{"compound": "Al2Ir3Mn", "space_group": "#164", "system": "up-up-down-down spin configuration", "method": "r²SCAN", "magnetization M [μ_B/atom]": 0.00}
{"compound": "Ni3Fe4Mn", "space_group": "#25", "method": "AM05", "remark": "doubtful", "magnetization M [μ_B/atom]": 0.99}